DFT-r2SCAN run on Re (hcp) bicrystal with a (11-27) symmetric tilt boundary, rotation axis [1-100] (remark: may depend on the cell's size) finished: largest interstitial site radius, taken to the nearest atomic centre rather than the atom's surface = 2.25 Å
LC-ωPBE-D3(BJ)/SMD//B3LYP-D4 run on the aqueous cleavage of the B-N bond of B(OH)2-NHBH2 (a cluster model of boron nitride) by HF, 3 further explicit waters, etchant at 1 mol/L, associative path (remark: this method missed its lab check; in ωB97M-V/SMD it lies below a neighboring minimum, so is no barrier from that side) finished: ΔG(TS3, B–N cleavage) vs. separated reactants at 25 °C = 45.6 kJ mol⁻¹
a collision-limit estimate on r2SCAN-D4//PBE0-D3(BJ) run on the gas-phase reaction Zn(OAc)2 → Zn(OAc) + OAc (remark: not checked against measurements) finished: log₁₀ of the upper-bound high-pressure-limit rate coefficient in s⁻¹ at 200 °C = -24.0, log₁₀ of the upper-bound high-pressure-limit rate coefficient in s⁻¹ at 300 °C = -16.3, log₁₀ of the upper-bound high-pressure-limit rate coefficient in s⁻¹ at 400 °C = -10.9
r2SCAN ΔSCF run on a-In-Ga-O (cation ratio In:Ga = 1:1), Ga atom (neighbours O at 1.83, 1.85 and 1.89 Å; H at 1.64 Å; nearest metal In at 3.16 Å; 1.64 Å from the defect) at an O vacancy holding two H (charge 0; as two H on metals; the missing O was bonded to 1 In and 2 Ga; nearest metals Ga at 1.9 Å, Ga at 2.0 Å, In at 2.2 Å, In at 3.5 Å and Ga at 3.7 Å) (remark: not checked against measurements; a learned potential made the glass) finished: Ga 2p XPS binding energy shift vs. the mean over Ga atoms in the defect-free film = 0.13 eV
r2SCAN+rVV10 run on short-circuited CoSi2(001)/ZrO2(001)/CoSi2(001) capacitor with a ferroelectric Pca2_1 film and Si-terminated electrodes, 8 cation planes thick, fluorite-type CoSi2 strained to fit the film, abrupt single-domain model, polarization counted from cubic fluorite (remark: not checked against measurements) finished: second in-plane principal strain ε2 of the electrode lattice-matched to the film (tension positive) = -4.7 %, maximum principal strain of the electrode matched to the film (tensile positive) = -0.7 %
r2SCAN+rVV10//rev-vdW-DF2 run on reaction Mo(Cp)* → Mo(cyclo[CCHCHCHCH])* + H* on Mo/N-terminated β-Mo2N(001) (remark: this method puts whole depositions too far uphill) finished: reaction energy at infinite separation of the adsorbed species = 0.07 eV
DFT-HSE06 run on Al on In's site with added H near the interface of amorphous HfO2 on amorphous In3GaZn2O8, 1.5 Å into the amorphous In3GaZn2O8 from interface 1 (remark: one site in one model; includes a wider rearrangement of the stack; the passivant doesn't stay bonded at the defect; not checked against measurements) finished: binding energy relative to interstitial H 6.3 Å into amorphous In3GaZn2O8, bound positive, Fermi level at the amorphous In3GaZn2O8 valence band edge = -0.88 eV
transition-state theory on optB88-vdW//r2SCAN+rVV10 run on bare Mo(110), tricarbonyl(trimethylenemethane)ruthenium adsorbed on a full inhibitor layer of bis(dimethylamino)dimethylsilane (bound by SiMe2(NMe2)2 → SiC6H17N2* + ½ H2; 2.0 per nm²), less one molecule per cell,, 1.54 nm² cell (remark: not checked against measurements; the adsorbed molecule has taken so much charge that it has all but reacted; the inhibitors move aside, over an unknown barrier; with estimated vibrations) finished: Arrhenius activation energy of molecular desorption at 250 °C = 4.82 eV, log10(k_des/s⁻¹) for molecular desorption at 150 °C = -37.6, log10(k_des/s⁻¹) for molecular desorption at 250 °C = -26.6, log10(k_des/s⁻¹) for molecular desorption at 350 °C = -19.2
r2SCAN-D4//ωB97X-D3(BJ) run on gas-phase abstraction Rh(acac)(cod) + OH → Rh(cyclo[CH2CH2CHCHCH2CHCHCH])(acac) + H2O, acac: acetylacetonate, cod: 1,5-cyclooctadiene (remark: the same calculation in ωB97M-V missed its lab check on activation energies) finished: activation enthalpy at 298 K relative to the separated reactants on the doublet surface = -54.3 kJ mol⁻¹
TASK on r2SCAN geometries run on 4H-SiC (P63mc) with Ga on 6.25% of the C sites (3.0×10²¹ cm⁻³), periodic array of neutral dopants, site beside 4 Si (hexagonal), at the undoped r2SCAN lattice, site symmetry 3m, no spin-orbit coupling (remark: not checked against measurements; another form is close in energy, and other methods may prefer it; the conduction band edge is ill-defined) finished: shift on doping of the fourth-lowest level into which the conduction band edge splits (minority spin) = 0.295 eV, spectral weight of the fourth-lowest level into which the conduction band edge splits (minority spin) = 55 %
LAK ΔSCF on r2SCAN geometries run on amorphous phase of In-Ga-Zn-O with 3:2:1 cation stoichiometry, In atom (with a share of the trapped electrons; neighbours O at 2.20, 2.22, 2.23, 2.41 and 2.61 Å; nearest metal Ga at 2.82 Å; 6.3 Å from the defect) at an O vacancy holding one H (charge -1; as H on metal; the missing O was bonded to 3 In and 1 Ga; nearest metals Ga at 2.0 Å, In at 2.3 Å, In at 2.3 Å, In at 2.8 Å and Zn at 3.5 Å) (remark: not checked against measurements; a learned potential made the glass; it may ionize in a larger cell; metals trap two of the electrons, and in HSE06 such forms are almost never as stable as charge +1; includes a lasting rearrangement of the glass; without the cell's charged background, about 0.2 eV higher per unit of positive charge) finished: In 3d XPS binding energy shift vs. the mean over In atoms in the defect-free film = -0.84 eV
harmonic transition-state theory on optB88-vdW//rev-vdW-DF2 run on reaction Ti(N(CH3)2)4* + H* → Ti(N(CH3)2)3* + HN(CH3)2* on Si-terminated TiSi(210) (axes b < c < a) (remark: the same calculation in rev-vdW-DF2 missed its lab check on barriers) finished: log10 of the forward rate constant in s⁻¹ at 200 °C, per site at unit coverages = 5.6, log10 of the forward rate constant in s⁻¹ at 300 °C, per site at unit coverages = 6.9, log10 of the forward rate constant in s⁻¹ at 400 °C, per site at unit coverages = 7.9, log10 kb (s⁻¹ per site, unit coverages) at 300 °C = -1.7